DFT results

Calculations on orthorhombic TlMoHf2 [#65] with HSE03 yield a D(E) averaged from about 0.4 eV below to about 0.4 eV above E_F of 0.436 states/eV per atom.

Calculations on monoclinic WNiSe4 [#13] with hybrid DFT (HSE06) (remark: doubtful: a missing or small moment may come from starting with too little spin, or none) yield a D(E) averaged from about 0.4 eV below to about 0.4 eV above E_F of 0.464 states/eV per atom.

With DFT (r2SCAN), we obtain for orthorhombic Ru5Nb [#65] a D(E) averaged from about 0.4 eV below to about 0.4 eV above E_F of 0.988 states/eV per atom and a highest phonon frequency at q = 0 for the cell used in the calculation of 236.6 cm^-1.

With optB88-vdW, we obtain for Hf3ZrSb2 [C2/m] a D(E) averaged from about 0.4 eV below to about 0.4 eV above E_F of 0.660 states/eV per atom.